Computed values

| formula | space group | theory | compression modulus [GPa] |
|---|---|---|---|
| CrMoO6Si | P4_2nm | r2SCAN+U | 269 |